| crystal | symmetry | case | experiment | theory | remark | result |
|---|---|---|---|---|---|---|
| Sn$_{2}$PtSe$_{6}$ | R$\bar{3}$ | - | - | PBE+D3(BJ) | doubtful: the gap is so narrow that the bands may be inverted | CBM effective mass 0.44 mₑ |
| alpha-PtO2 | P-3m1 | sheet, 2 layers | - | DFT-LDA | - | ionization energy 7.08 eV |
| Na2Au2TeSe | P4mm | - | - | GGA-PBEsol | - | calculated band gap 0.00 eV |
| rhombohedral GeSe | R3m | - | GeSe (Pnma): formation enthalpy -50.3 kJ/mol (298.15 K, fluorine combustion calorimetry) | rev-vdW-DF2 | - | ΔH$_{f}$ -0.26 eV/atom |
| Al6P2As3Sb | Cm | (010) surface, 12.1 Å film | - | PW91 | - | ionization energy 5.22 eV |
| ordered Sc$_{0.5}$In$_{0.5}$N | - | thin (100)-oriented layer, thickness ≈ 10 Å, indexed as {110} in the underlying cubic cell, Al substituted for the outermost Sc | - | GGA-PBEsol | - | N(E) within ~0.2 eV of E$_{F}$ 0.215 states/eV per atom |
| Pt5NiSi3 | Amm2 | (010) surface, 16.9 Å film | - | GGA-PBEsol | - | calculated band gap 0.00 eV |
| Bi$_{3}$SbS$_{3}$Te$_{3}$ | Cm | - | - | GGA-PBEsol | - | CBM effective mass 0.18 mₑ |
| ordered Ta$_{0.8}$Nb$_{0.2}$C(100) surface | C2/m | slab thickness = 18.3 Å | - | GGA-PBE | - | work function 4.19 eV |
| Fe$_{5}$Ni | Cmmm | - | - | GGA-PBE | doubtful | N(E) within ~0.2 eV of E$_{F}$ 0.940 states/eV per atom |
| AlNbCo$_{6}$ | P4/mmm | neutral antisite Al on the Nb sublattice, 32 atoms per supercell, pure elements as reference | - | r²SCAN | doubtful: it includes the strain energy of another functional's geometry | formation energy -0.58 eV |
| ordered Ga$_{0.5}$In$_{0.5}$As$_{0.25}$Sb$_{0.75}$ | Cm | - | - | r²SCAN+rVV10 | - | calculated band gap 0.00 eV |
| Ti$_{2}$CN | R$\bar{3}$m | neutral antisite N on the C sublattice, 28 atoms/cell | - | GGA-PBEsol | - | N(E) within ~0.4 eV of E$_{F}$ 0.321 states/eV per atom |
| alpha-Ga$_{2}$O$_{3}$ | - | - | band gap 5.1 eV (α, corundum) | PBE+D3 | - | calculated band gap 2.32 eV |
| Ge3Si3N8 | P-6 | - | - | PET-OMat-S+D3(BJ) (machine-learned potential) | - | V/N 11.4 Å³ per atom |
| CuO(101) surface | P4$_{2}$/mmc | slab thickness = 10.1 Å | CuO (C2/c): work function 5.34 eV (photoemission) | GGA-PBEsol | - | work function 5.47 eV |
| MgCdZnO$_{3}$ | P$\bar{3}$m1 | neutral O-site vacancy (next to 6 Mg), 48 atoms/cell | - | DFT-LDA | - | total spin magnetic moment of the cell 0.000 μ_B; largest atomic spin magnetic moment 0.000 μ_B |
| cotunnite-type CaF$_{2}$(001) surface | - | slab thickness = 3.5 Å | bulk CaF2 (Fm-3m): band gap 12.0 eV (298 K) | PBE0@PBE | - | calculated band gap 10.30 eV |
| O3-KCrS$_{2}$ | - | - | - | GGA-PBEsol | - | ΔH$_{f}$ -0.97 eV/atom |
| In$_{5}$NP$_{3}$As | Imm2 | - | - | PET-OMat-S (machine-learned potential) | without LO-TO splitting | highest Γ-point phonon frequency 385 1/cm |
| Ti3PtSi4 | Pm | Zr substituting for Ti (site 3 of 3), 1 in 12 | - | DFT-LDA | - | N(E) within ~0.4 eV of E$_{F}$ 0.604 states/eV per atom |
| CSi$_{5}$ | P3m1 | - | - | DFT-LDA | doubtful | N(E) within ~0.4 eV of E$_{F}$ 0.112 states/eV per atom |
| InGa$_{2}$Al$_{3}$N$_{6}$ | P3m1 | substitutional Cd impurity at the Ga site (site 2 of 2), 1 out of 6 | - | GGA-PBE | doubtful | substitution energy E$_{sub}$ 3.52 eV |
| Ca$_{2}$SrMgSi$_{2}$ | P2$_{1}$/c | substitutional La impurity at the Ca site (8-fold site), 1 out of 8 | - | PBEsol0 | - | calculated energy of the lowest unoccupied state relative to the highest occupied state 0.000 eV |